Q: What does r2SCAN on HSE06 geometries give for the complex formed by a P substitutional on Si and H at an interstitial site (P_{Si}–Hᵢ) in 4H-silicon carbide (4H polytype, charge +1, spin 1/2, on the hexagonal site of Si, about C3v symmetry, nucleus: Si with 4 C at 1.86 to 1.93 Å, 2.65 Å from the atom with the most spin, mean of 3 alike) (remark: this charge is never the stable one; the isotropic part lacks core polarization)?
A: The isotropic ²⁹Si hyperfine coupling a is -42.0 MHz and the axial ²⁹Si hyperfine coupling b (A∥ = a + 2b) is -1.33 MHz.

Task: estimate the HSE06 hybrid DFT result for the complex formed by a substitutional Ge atom and C at an interstitial site (Ge_{Si}–Cᵢ) in diamond cubic silicon (charge -1, spin 1/2, about Cs symmetry, nucleus: Si with 1 C at 1.80 Å, 2 Si at 2.32 Å and 1 Ge at 2.47 Å, 3.02 Å from the atom with the most spin) (remark: the isotropic part lacks core polarization).
Answer: isotropic ²⁹Si hyperfine coupling a -67.2 MHz and axial ²⁹Si hyperfine coupling b (A∥ = a + 2b) -1.27 MHz